| compound | space group | case | method | remark | result | measured |
|---|---|---|---|---|---|---|
| monoclinic As1 In6 P5 | Pm | biaxially strained by +2% in the (001) plane | PET-OMAD-S (machine-learned potential) | - | volume 26.6 Å³ per atom | - |
| orthorhombic ordered Ge0.4Si0.6 | Imm2 | - | PBE | - | bulk modulus 77 GPa | - |
| monoclinic Al1 Ga1 In2 Se6 | Cm | - | PBE | - | hole mass (harmonic mean over directions) 0.575 m_e | - |
| Cs4BiTaCl12 | R-3m | +1% biaxial strain in the (0001) plane, other dimensions held | WC | doubtful | electron effective mass 4.49 electron masses | - |
| hexagonal C2 Ge1 Ti3 | P63/mmc | uniaxial strain ∥ [1-100]: -1% | PBEsol | - | density of states within about 0.4 eV of the Fermi level 0.306 states/eV per atom; energy relative to the unstrained cell 1.543 meV/atom; uniaxial stress, positive in tension -3.435 GPa | - |
| beta-sodium disulfide | - | biaxially strained by +1% in the (0001) plane | r2SCAN | - | energy relative to the unstrained cell 0.895 meV/atom; mean in-plane stress, positive in tension 0.730 GPa | - |
| monoclinic ordered Sn0.5Si0.5O2 | C2 | biaxially strained by -3% in the (001) plane | HSE06@PBE | - | calculated band gap 4.63 eV | - |
| orthorhombic Ag2 Cu1 Sn1 | Pmn21 | - | PBEsol | - | lattice constant a 4.604 Å; lattice constant b 4.976 Å; lattice constant c 5.858 Å; density 9.848 g/cm³; mean distance to the nearest neighbour 2.805 Å; shortest distance from Cu to its first shell of neighbours 2.819 Å | - |
| monoclinic Re1 S8 Ta1 V2 | P2/m | - | r2SCAN+rVV10 | doubtful: it includes the strain energy of another functional's geometry | formation energy -0.94 eV per atom | - |
| orthorhombic Al1 B2 Cr2 | Cmmm | - | SevenNet-l3i5 (machine-learned potential) | - | formation energy -0.51 eV per atom | - |
| trigonal ordered Ge0.25Si0.75 | P3m1 | biaxially strained by +2% in the (10-10) plane | GFN1-xTB (tight binding) | - | volume 23.2 Å³ per atom | - |
| monoclinic AlCl3 (aluminum trichloride) | C2/m | uniaxial strain ∥ [010]: -1% | PBEsol+D3 | - | calculated smallest direct gap 4.929 eV | - |
| orthorhombic ZnSiO3 (zinc metasilicate) | Ibam | uniaxial strain ∥ [010]: +1% | HSE06@PBE | - | calculated band gap 5.41 eV | - |
| tetragonal Al2 N1 P1 | P-4m2 | at the lattice parameters of Ga2NP | r2SCAN+SOC | - | calculated band gap 0.00 eV | - |
| rhombohedral NiO (nickel monoxide) | R-3m | - | mBJ | - | largest spin moment on one atom 1.716 μB | ordered moment = 2 μB (rhombohedral, for Ni, neutron diffraction) |
| tetragonal ordered Ge0.5Si2.5N4 | I-4 | uniaxial strain ∥ [110]: +0.75% | LDA | doubtful | hole mass (harmonic mean over directions) 1.270 m_e | - |